Computed values

Neutral antisite P on the In sublattice in cubic NaSrIn3P4 in P-43m (relative to the pure elements, supercell of 36 atoms) was studied in DFT (PBE), where its ΔEf equals 2.05 eV. Within SevenNet-0 (machine-learned potential), a neutral Se vacancy in a sheet of PtSSe (relative to the pure elements, supercell of 36 atoms) is found to have a ΔEf of 0.28 eV. Within DFT (PBEsol), neutral interstitial Ga in monoclinic InGaN2 in Cm (relative to the pure elements, supercell of 36 atoms) (remark: doubtful: it includes the strain energy of another functional's geometry) is found to have a ΔEf of 5.33 eV. Neutral antisite Ti on the Hf sublattice in orthorhombic HfZrTiN3 in Imm2 (relative to the pure elements, supercell of 30 atoms) was studied in SevenNet-0 (machine-learned potential), where its ΔEf equals 0.16 eV. Within r2SCAN meta-GGA, neutral H in an interstitial position in trigonal Sn2S3Se in P3m1 (relative to the pure elements, supercell of 24 atoms) (remark: doubtful: it includes the strain energy of another functional's geometry) is found to have a ΔEf of 0.91 eV. Within AM05, a neutral N vacancy (site 4 of 4) in α-silicon nitride (28-atom cell, N-rich growth conditions) (remark: doubtful: it includes the strain energy of another functional's geometry) is found to have a ΔEf of 5.78 eV. A neutral Ge vacancy (next to 4 Ge) in Ge3Si in Imm2 (32-atom cell, Ge-rich) was studied in DFT (PBE) (remark: doubtful: it includes the strain energy of another functional's geometry), where its ΔEf equals 1.64 eV. Within PET-OMAD-S (machine-learned potential), neutral interstitial Sn in monoclinic ZrSnTe4 in P2/m (relative to the pure elements, supercell of 24 atoms) (remark: doubtful: it includes the strain energy of another functional's geometry) is found to have a ΔEf of -0.34 eV.